DFT results

[DFT-PBEsol] orthorhombic TiCoIrAl in Pmmm: bulk elastic modulus = 214 GPa
[DFT-r2SCAN] monoclinic CuBiO₂ in C2/m: theoretical electronic band gap = 1.15 eV
[DFT-PBEsol] monoclinic Ca₆SeSTe₄ in C2/m: lowest optical phonon frequency at Γ (imaginary shown as negative) = 61.67 cm⁻¹, mean clamped-ion dielectric constant = 6.551, directionally averaged long-wavelength refractive index = 2.559
[DFT-r2SCAN] Ba4SeTe3 in Pmmm, -2.4% biaxial strain in the (001) plane (remark: without LO-TO splitting): ω_max(Γ) = 127 cm⁻¹